{"compound": "Cs2TeCl4Br2", "space_group": "I4/mmm", "method": "DFT (PBEsol)", "reciprocal of the direction-averaged inverse hole effective mass [m_e]": 1.460, "shear modulus (VRH average) [GPa]": 6.16, "modulus of elasticity (Hill average) [GPa]": 15.56, "elastic stiffness c11 [GPa]": 19.76, "elastic stiffness c12 [GPa]": 5.43}
{"compound": "potassium hexachloroplumbate (K₂PbCl₆)", "space_group": "P-3m1, trigonal", "method": "optB86b-vdW", "remark": "doubtful", "reciprocal of the direction-averaged inverse hole effective mass [m_e]": 1.463}
{"compound": "Al4P3As", "space_group": "Amm2", "method": "mBJ", "reciprocal of the direction-averaged inverse hole effective mass [m_e]": 0.403}
{"compound": "ordered Ga₀.₄Sc₀.₆N", "space_group": "C2/m, monoclinic", "method": "DFT (r2SCAN)", "reciprocal of the direction-averaged inverse hole effective mass [m_e]": 0.466}
{"compound": "K₂MgSnS₄", "space_group": "I-42m, tetragonal", "method": "TM", "reciprocal of the direction-averaged inverse hole effective mass [m_e]": 1.044}
{"compound": "Rh₃P₃I₄Cl₂", "space_group": "Cm, monoclinic", "method": "r²SCAN+D3(BJ)", "reciprocal of the direction-averaged inverse hole effective mass [m_e]": 0.774, "ω_max(Γ) of the simulation cell [cm⁻¹]": 546.1, "mixing energy relative to RhPCl₂ and RhPI₂ in the P3m1 structure [meV per atom]": -3.560}
{"compound": "Na₂ThBrCl₅", "space_group": "Cm, monoclinic", "method": "r²SCAN+D3(BJ)-ATM", "remark": "doubtful", "reciprocal of the direction-averaged inverse hole effective mass [m_e]": 2.876}
{"compound": "ordered In₀.₅Al₀.₅N", "space_group": "P3m1, trigonal", "system": "uniaxial [0001] strain of +0.5%", "method": "vdW-DF-cx", "reciprocal of the direction-averaged inverse hole effective mass [m_e]": 0.412}